Simulation summary

With r2SCAN, we obtain for Y5ZrAl3Si6 (Imm2) a total magnetic moment per atom of 0.0 μB per atom.

Calculations on SrC2 (C2/m) with r2SCAN yield a total magnetic moment per atom of 0.0 μB per atom.

Calculations on Mg2FeTi3N6 (C2/m) with r2SCAN yield a D_calc of 4.76 g/cc, an energy relative to the most stable decomposition products of 26 meV/atom, a cohesive energy of the solid of 5.61 eV atom⁻¹ and a density of states at the Fermi level of 0.18 per eV per atom.

With HSE06, we obtain for Co2O3 (R-3c) a calculated bandgap energy of 3.7 eV. Experimentally, Co2O3 (phase not stated) has a band gap of 1.8 eV (approximate value).

Calculations on A15 Zr3Hg with r2SCAN yield a shear modulus G of 64 GPa and an E of 161 GPa.

Calculations on Ti3W2Pt2C4 (R-3m) with r2SCAN yield a shear modulus G of 132 GPa and an E of 342 GPa.

With HSE06, we obtain for Zn2TeO5 (Cmcm) a total magnetic moment per atom of 0.0 μB per atom.

With HSE06, we obtain for Ca2Sn (Pnma) a calculated smallest valence-to-conduction band separation at the same k-point of 0.24 eV and a calculated Eg (with SOC) of 0.22 eV. In the lab, it shows a band gap of 0.9 eV (PbCl2 type) and a band gap of 0.9 eV (298 K).

With r2SCAN, we obtain for Ca3B2N4 (Pm-3m) a total magnetic moment per atom of 0.0 μB per atom.

With HSE06, we obtain for Nd2Cu2O5 (Pbam) (remark: 4f levels left out) a calculated smallest valence-to-conduction band separation at the same k-point of 3.34 eV.

Calculations on double perovskite Ba2NiWO6 with r2SCAN yield an E_form of -2.6 eV atom⁻¹.

With r2SCAN+rVV10, we obtain for TaSe3 (P2_1/m) an energy cost of exfoliation per unit area (ΔE_exf) of 24.1 meV/Å² and an exfoliation energy excluding the vdW contribution of 5.5 meV/Å².

Calculations on LaNbO4 (I4_1/a) with HSE06 yield a total magnetic moment per atom of 0.0 μB per atom.

Calculations on Ga11N11HF (Pmn2_1) with HSE06+D3 yield a total magnetic moment per atom of 0.0 μB per atom.

With r2SCAN+rVV10, we obtain for a (11-20)-oriented surface of TlInTeO6 (P321) a surface formation energy of 1.3 J m-2.

Calculations on Si2O3Cl2 (C2) with r2SCAN+rVV10 yield a D_calc of 2.08 g/cc and a cohesive energy of the solid of 5.45 eV atom⁻¹.